Computed values

| Formula | Space group | System | lab value | Theory | Remark | Computed electronic band gap [eV] |
|---|---|---|---|---|---|---|
| NbAsO5(100) | P4/n, no. 85 | film thickness 6.6 Å | - | HSE12+SOC | - | 5.00 |
| CdSnSb2 | - | (110) surface slab, thickness ≈ 14 Å, P substituted for the outermost Sb | - | HSE06 | - | 0.72 |
| Ta3Mo5 | I4/mmm, no. 139 | - | - | HSE06 | - | 0.00 |
| Pd6Ge2As(10-10) | P-62m, no. 189 | film thickness 5.9 Å | - | HSE06 | - | 0.00 |
| PtSe2 | R-3m, no. 166 | - | PtSe2 (1T, P-3m1): band gap = 0.62 eV (film, bilayer, scanning tunneling spectroscopy) | HSE06 | - | 0.41 |
| Ga5AlP4As2 | Cm | (010) surface, 11.7 Å film | - | LDA | - | 0.99 |
| GdOs2Si2 | I4/mmm | (100) surface, 4.1 Å film | - | HSE06 | - | 0.00 |
| SbAt3 | R-3 | - | - | HSE03 | - | 1.77 |
| ordered Rb2In0.5Ga2.5 | Imm2, no. 44 | - | - | r²SCAN | - | 0.32 |
| Po | Pm-3m | (311) surface, 6.0 Å film | bulk Po (Pm-3m): band gap = 0 eV (metallic, no gap) | r2SCAN+D3(BJ) | - | 0.00 |
| ZrPbO4(110) | I4_1md, no. 109 | film thickness 9.8 Å | - | HSE06 | - | 2.63 |
| RhPt2Pd8(001) | C2/m, no. 12 | film thickness 11.8 Å | - | HSE06 | - | 0.00 |
| La2RhSn4(010) | Amm2, no. 38 | film thickness 11.5 Å | - | vdW-DF3-opt1 | - | 0.00 |
| MgCd2Zn2S5 | Imm2, no. 44 | - | - | r2SCAN+D3(BJ) | - | 2.17 |
| Ta2VO6(100) | P4_2/mnm, no. 136 | film thickness 4.8 Å | - | HSE06 | not the ground state | 2.45 |
| ullmannite-type IrSbSe(001) | - | film thickness 12.4 Å | - | HSE06 | - | 0.89 |
| LaFeSi2 | P2_1/m, no. 11 | - | - | HSE06 | - | 0.00 |
| CaZr4Zn5 | P4/mmm | - | - | HSE06 | - | 0.00 |
| TaVO5(100) | P4/n, no. 85 | film thickness 10.2 Å | - | HSE06 | doubtful: the cell's symmetry or starting geometry may have kept it from a lower structure | 2.76 |
| MgZnV2O6 | Amm2, no. 38 | - | - | HSE06 | - | 3.72 |
| Mg4IrCu | P4/mmm | (101) surface, 9.1 Å film | - | HSE06 | - | 0.00 |
| Sc3Pd2Zn3(10-10) | P-62m, no. 189 | film thickness 6.0 Å | - | GGA-PBEsol | - | 0.00 |
| V7Ir | Im-3m, no. 229 | - | - | mBEEF | doubtful: the cell isn't fully relaxed | 0.00 |
| FePt4 | I4/m, no. 87 | - | - | HISS | - | 0.00 |
| RbNa2NiO2 | I4/mmm | (100) surface, 6.9 Å film | - | HSE06 | - | 1.59 |
| Na2In2AsP | P-1, no. 2 | - | - | GGA-PBEsol | - | 0.34 |
| VSn2 | P6_222, no. 180 | - | - | r²SCAN | - | 0.00 |
| BaZn2Al(11-20) | R-3m, no. 166 | film thickness 4.4 Å | - | HSE12s | - | 0.00 |
| Ti8Zn | I4/mmm | (110) surface, 12.2 Å film | - | vdW-DF2 | - | 0.00 |
| LiMoOsAl(110) | F-43m, no. 216 | film thickness 4.3 Å | - | GGA-PBEsol | - | 0.00 |
| Tl2MnBrCl5 | I4mm, no. 107 | - | - | HSE06 | - | 1.19 |
| Ta3VN4 | P-6m2, no. 187 | - | - | HSE06 | - | 0.00 |